Simulation summary

Formula, Symmetry, Theory, Formation energy [eV/atom]
Al₄N₈Sc₃Y, "Cm, No. 8", DFT (PBEsol), -1.52
SrCoRuGe2, I-4m2, PET-OMat-S (machine-learned potential), -0.44